Tl$_{3}$Pu$_{3}$HfS$_{8}$ (space group No. 166) by r2SCAN+rVV10 -> mean Bader charge (Tl) 0.63 e, mean Bader charge (Pu) 1.80 e, mean Bader charge (Hf) 2.24 e, mean Bader charge (S) -1.19 e